According to DFT (PBEsol), CsRbGeBr3I3 (C2) has a ΔEf of -1.12 eV/atom.
According to GFN1-xTB (tight binding), W3MoS4Se4 (Cm) (+1.6% biaxial strain in the (100) plane) has an average electron effective mass of 0.81 m₀.